DFT results

[r²SCAN+rVV10] P42/nmc-phase Hf0.5Zr0.5O2 whose cation sites are 3.12% Ba and whose O sites are 1.56% vacant, the vacancies compensating the dopant, polar-phase (001) in-plane lattice, ε∥ = 0%, this phase in its lowest-energy epitaxial orientation, single quasirandom Zr16Hf15BaO63 supercell (remark: the tetragonal cell is distorted, and is tetragonal only on average): mean qB(Ba) = 1.55 e, mean qB(Hf) = 2.72 e, mean qB(Zr) = 2.69 e, mean qB(O) = -1.36 e
[r²SCAN+rVV10] polar orthorhombic (Pca21) HfO2 with Ba on 3.12% of the cation sites and compensating vacancies on 1.56% of the O sites, polar-phase (001) in-plane lattice, ε∥ = +2%, this phase in its lowest-energy epitaxial orientation, single quasirandom Hf31BaO63 supercell: mean qB(Ba) = 1.53 e, mean qB(Hf) = 2.73 e, mean qB(O) = -1.37 e
[r²SCAN+rVV10] P42/nmc-phase ZrO2 whose cation sites are 3.12% Ba and whose O sites are 1.56% vacant, the vacancies compensating the dopant, polar-phase (111) in-plane lattice, ε∥ = -2%, this phase in its lowest-energy epitaxial orientation, single quasirandom Zr31BaO63 supercell (remark: the tetragonal cell is distorted, and is tetragonal only on average): mean qB(Ba) = 1.53 e, mean qB(Zr) = 2.69 e, mean qB(O) = -1.35 e
[r²SCAN+rVV10] monoclinic P21/c ZrO2 with 6.25% cation-site Ba doping and 3.12% of O sites vacant for charge compensation, polar-phase (111) in-plane lattice, ε∥ = 0%, this phase in its lowest-energy epitaxial orientation, single quasirandom Zr30Ba2O62 supercell (remark: the monoclinic phase is strongly distorted): mean qB(Ba) = 1.53 e, mean qB(Zr) = 2.66 e, mean qB(O) = -1.34 e